DFT results

| crystal | space group | system | functional | CQ(⁷⁵As) [MHz] | η | Voronoi atomic spin population ρ [electrons] |
|---|---|---|---|---|---|---|
| zinc-blende gallium(III) arsenide | F-43m | W atom occupying a Ga lattice site, charge +1, spin 1, about Td symmetry, nucleus: As with 4 Ga at 2.45 to 2.46 Å, 6.18 Å from the atom with the most spin, mean of 12 alike | HSE06 hybrid DFT | 12.4 | 0.01 | 0.002 |